{"compound": "CH2C* → CHC* + H* on Rh(111)", "method": "rev-vdW-DF2", "remark": "not checked against measurements", "reaction energy (each species adsorbed separately) [eV]": 0.33}